InAlP2 (P-4m2) with C on 6.25% of the In sites (6.8×10²⁰ cm⁻³), ordered alloy, periodic array of neutral dopants, at the undoped r2SCAN lattice, site symmetry m, no spin-orbit coupling by TASK on r2SCAN geometries (remark: not checked against measurements; another form is close in energy, and other methods may prefer it) -> calculated C p in-gap level position (minority spin, mean) relative to the valence band maximum 1.67 eV, calculated minority-spin C p gap-level bottom above the VBM 1.63 eV, calculated E_top of the minority-spin C p gap level − E_VBM 1.71 eV, filling of the minority-spin C p level in the gap 0.0 %, fraction of the minority-spin C p in-gap state localized on C 37 %